Q: What does PET-OMat-S (machine-learned potential) give for Co2AuSn in P4/mmm (biaxially strained by +1% in the (100) plane)?
A: The V/N is 14.8 A^3/atom.

Task: estimate the BEEF-vdW result for Zr7AlN2 in Fm-3m.
Answer: bulk modulus K 138 GPa